First-principles data

rigid-ion Morse (force field) gives ordered Sn<sub>0.5</sub>Si<sub>0.5</sub>O<sub>2</sub> [P2] (+2.4% biaxial strain in the (010) plane) an elastic strain energy of 4.677 meV/atom and a direction-averaged in-plane stress σ<sub>ip</sub> (positive for tension) of 1.918 GPa.
SevenNet-0 (machine-learned potential) gives As1 Ga1 In1 Sb1 [R3m] (+4.5% uniaxial strain along [0001], other dimensions held) an elastic strain energy of 13.03 meV/atom and a σ (uniaxial, tension positive) of 2.984 GPa.